Calculated properties

Compound, Theory, Remark, Work of separation W_sep [J m-2], Work of adhesion (lesser of the work of separation and twice the metal surface energy) [J m-2], Wetting angle [°]
Ta(110)/orthorhombic perovskite-type LaScO3(100) stack, r²SCAN+rVV10, this method failed a lab check: a work of adhesion's change between two substrates, 2.13, 2.13, 105